unsupported 6-cation-layer ZrO₂ (001) slab cleaved from the monoclinic P21/c phase, 2×1 cell, bare, 1 La on Zr sites and 1 F on O sites per 54 Å² cell, dopants in the outermost cation layer by r2SCAN+rVV10 (remark: not checked against measurements) → shortest interatomic distance between La and F 2.62 Å, mean change in the vectors of bonds distant from the dopant sites 0.03 Å